First-principles data

| compound | symmetry | system | theory | remark | result |
|---|---|---|---|---|---|
| KGaTe2 | I-42d | - | DFT (r2SCAN) | - | calculated lowest direct band-gap energy E_dir 1.798 eV |
| SnMoSSe3 | Pm | - | rVV10 | - | compression modulus 36 GPa |
| W2Ru7Pt | P3m1 | - | hybrid DFT (HSE06) | - | formation energy 0.04 eV atom⁻¹ |
| Zr2Ti2Hg | Cmmm | - | DFT (PBEsol) | - | lowest q = 0 optical phonon frequency ν_opt (minus sign if imaginary) 62.57 cm^-1 |
| MnAl | P4/mmm | spins 120° spiral | hybrid DFT (HSE06) | - | net spin moment 0.00 μB/atom |
| Fr3K2AgSbP | R3m | - | DFT (r2SCAN) | - | hole conductivity effective mass (directional harmonic mean) 1.259 m_0 |
| ordered W1.5Mo1.5Ni | P4mm | +1.5% shear strain between [001] and [110] | MS-PBEl | - | DOS near EF (about ±0.2 eV) 0.798 states/eV per atom |
| Mo4IrRhCu2 | P4/mmm | -4.5% biaxial strain in the (001) plane, other dimensions held | r²SCAN+SOC | - | DOS near EF (about ±0.2 eV) 0.852 states/eV per atom |
| Nb3Ru4Al | R-3m | on the lattice of Nb3Ru4In | DFT (LDA) | doubtful: the average over energy may be far from the value at the Fermi level itself, and can even change the other way | DOS near EF (about ±0.2 eV) 1.026 states/eV per atom |
| MgLaYAl | P-43m | - | revTPSS | doubtful: it includes the strain energy of another functional's geometry | formation energy -0.26 eV atom⁻¹ |
| PbSnMgSe3 | I4mm | - | hybrid DFT (HSE06) | - | volume 26.4 A^3/atom |
| Li2RaGeSe4 | I-42m | -1.6% uniaxial strain along [100] | DFT (PBEsol) | - | calculated lowest direct band-gap energy E_dir 1.303 eV |
| pyrochlore-type In2Si2O7 | - | +5.4% shear strain between [001] and [110] | hybrid DFT (HSE06) | - | calculated E_gap 3.83 eV |
| C8H10S4 | P21 | - | PBE0 | - | calculated lowest direct band-gap energy E_dir 3.906 eV |
| Y2TaNbO8 | P2 | - | DFT (PBEsol) | - | hole conductivity effective mass (directional harmonic mean) 1.755 m_0 |
| CoPtF6 | P-31c | - | hybrid DFT (HSE06) | - | net spin moment 0.38 μB/atom |
| Ta2W3Ru4 | P-3m1 | - | DFT (PBEsol) | without LO-TO splitting | maximum zone-center phonon frequency (no LO-TO splitting) 193 cm^-1 |
| MnFe5Ni2 | I4/mmm | - | WC | - | calculated E_gap 0.00 eV |
| In4NPSb2 | R3m | -3% biaxial strain in the (0001) plane | DFT (r2SCAN) | - | lattice strain Δd/d0 of the (0001) planes 2.051 % |
| Mg3Sc2O6 | R3m | on the lattice of Mg3Ga2O6 | hybrid DFT (HSE06) | - | calculated lowest direct band-gap energy E_dir 4.703 eV |
| Ba2Ag2HfS5 | C2/m | - | DFT (PBEsol) | - | calculated lowest direct band-gap energy E_dir 0.622 eV |
| CdLa5S8 | I-4 | - | DFT (PBEsol) | - | elastic modulus C33 137.9 GPa; elastic modulus C44 28.00 GPa; νH 0.316; longitudinal sound velocity vl (polycrystalline) 4.533 km s⁻¹; S-wave velocity of the polycrystalline material 2.350 km s⁻¹; Debye temperature from elastic constants 276.4 K |
| ordered Al0.25Ga0.75As0.25Sb0.75 | P3m1 | -1% biaxial strain in the (0001) plane | PET-OMat-S (machine-learned potential) | - | volume 28.1 A^3/atom |
| Cs3PbSb3 | Cm | - | MACE-MPA-0 (machine-learned potential) | - | volume 47.3 A^3/atom |